Calculated properties

| Crystal | Symmetry | Case | Theory | Remark | Result | experiment |
|---|---|---|---|---|---|---|
| LiNbO3-type ZnTiO3 | R3c | - | r2SCAN+D3(BJ)-ATM | - | static dielectric constant 33 | ZnTiO3 (R-3): static permittivity = 19 (ceramic, at 10 GHz) |
| In3Ga5P8 | R3m, no. 160 | - | PBE0-1/3+SOC | - | calculated band gap 2.8 eV | - |
| Mg3SSe2 | Immm, no. 71 | +2% biaxial strain in the (001) plane | PET-OMat-S (machine-learned potential) | - | average lattice thermal conductivity at 300 K 3.146 W/mK; average κ_L at 300 K (isotopically pure) 3.167 W/mK | - |
| Zn2HfO4 | C2/m, no. 12 | -0.5% biaxial strain in the (010) plane | r2SCAN | - | calculated lowest direct band-gap energy E_dir 3.338 eV | - |
| corundum-type In2S3 | - | +1.5% shear strain between [0001] and [1-100] | HSE06 | - | lowest Γ-point phonon frequency excluding acoustic modes (imaginary reported as negative) 63.76 cm^-1 | - |
| Mg2CdZnO4 | Cm, no. 8 | +1% biaxial strain in the (001) plane | r2SCAN+D3(BJ)-ATM | - | lowest Γ-point phonon frequency excluding acoustic modes (imaginary reported as negative) 76.40 cm^-1; average high-frequency dielectric constant 3.654; orientationally averaged refractive index in the long-wavelength limit 1.911 | - |
| RbCdP | P4/nmm, no. 129 | - | LDA | - | average volume per atom 25 Å3/atom | - |
| HfSnO4 | P21/m, no. 11 | - | PBEsol | - | Debye temperature from elastic wave velocities 409.4 K | - |
| Ti2NiAu | P4mm, no. 99 | +1.2% biaxial strain in the (100) plane | LDA | - | average DOS within approximately ±0.2 eV of the Fermi level 0.712 states/eV per atom; ⟨v_F⟩ 3.023 10⁵ m/s; strain energy 2.501 meV atom⁻¹; mean in-plane stress σ_∥ (positive = tensile) 2.335 GPa | - |
| TiZr2N | Immm, no. 71 | - | r2SCAN | without LO-TO splitting | highest Γ-point phonon frequency 620 cm^-1 | - |
| Cu2Ga2Se3S | C2, no. 5 | at 4 GPa | SevenNet-l3i5 (machine-learned potential) | - | lowest Γ-point phonon frequency excluding acoustic modes (imaginary reported as negative) 53.60 cm^-1 | - |
| Heusler Fe2GaV | - | -0.75% biaxial strain in the (001) plane | PBEsol | - | lowest Γ-point phonon frequency excluding acoustic modes (imaginary reported as negative) 214.1 cm^-1 | - |
| K2PdH6 | Fm-3m, no. 225 | - | RPA@r2SCAN | - | formation energy per atom -0.2 eV atom⁻¹ | - |
| TiTaHfAl5 | P4/mmm, no. 123 | - | r2SCAN-L | - | average DOS within approximately ±0.2 eV of the Fermi level 0.408 states/eV per atom | - |
| ZrTi3B4 | Pmm2, no. 25 | - | PBEsol | - | compression modulus 201 GPa | - |
| AgScI4 | I-4, no. 82 | at 3 GPa | PET-OMAD-S (machine-learned potential) | - | average volume per atom 33 Å3/atom | - |